DFT results

compound & symmetry & system & theory & remark & result \\
\hline
Zr3SiC2 & P6_3/mmc, hexagonal & (10-10) surface plane & r²SCAN & - & surface energy per unit area 1.84 J/m^2 \\
Ca3ZnO4 & I-43m, cubic & compare: mixture & RPBE against the same mixture relaxed again & - & ΔE_RPBE vs. competing-phase mixture 77 meV/atom \\
Zr3Sn2C2 & R-3m, rhombohedral & - & r²SCAN & - & incompressibility 133 GPa \\
RbLiO & Cmce, orthorhombic & - & HSE & - & calculated lowest direct bandgap 4.08 eV \\
Ta4HgTe2 & I4/mmm, tetragonal & - & r²SCAN & - & G-modulus 27 GPa; elastic modulus (E) 69 GPa \\
Y8Bi7Te9 & Cmm2 & - & r2SCAN+rVV10 & - & G-modulus 34 GPa; elastic modulus (E) 86 GPa \\
BaYZnFeO5 & P4mm & - & HSE & - & energy by which FM order is favored over the best competing order -172 meV per magnetic atom \\
BaCuSeCl & P4/nmm, tetragonal & - & r²SCAN & - & G-modulus 12 GPa; elastic modulus (E) 32 GPa \\
Co2TlAs2 & I4/mmm, tetragonal & - & GGA-PBEsol & - & mass density 8.57 g cm⁻³; energy relative to competing phases 128 meV/atom; N(E_F) 0.51 per eV per atom \\
K4Nb12O19 & I4/mmm, tetragonal & (001) surface plane & r²SCAN & - & electron work function 1.86 eV \\
Ge2SiO6 & Ibam, orthorhombic & - & HSE & - & calculated lowest direct bandgap 5.98 eV; calculated E_gap with SO coupling 5.94 eV \\
hexagonal Laves phase Mn2Co3Ge & P63/mmc & - & r²SCAN & - & formation energy -0.17 eV/atom \\
Ag14Co17Mn4O42 & P3, trigonal & - & r2SCAN+U+rVV10 & the magnetic order is undecided & maximum local magnetic moment 2.64 μ_B; μ_0M_s 0.18 T; energy by which FM order is favored over the best competing order -5 meV per magnetic atom \\
AgAl2PS6 & Fdd2, orthorhombic & - & HSE & - & calculated lowest direct bandgap 3.74 eV; calculated E_gap with SO coupling 3.51 eV; mass density 2.81 g cm⁻³; energy relative to competing phases 45 meV/atom \\
Cu2TeS3 & Cc, monoclinic & - & HSE & - & calculated lowest direct bandgap 1.83 eV; calculated E_gap with SO coupling 1.47 eV \\
luzonite Cu3AsS4 & - & (111) surface plane & r2SCAN+rVV10 & - & surface energy per unit area 0.54 J/m^2 \\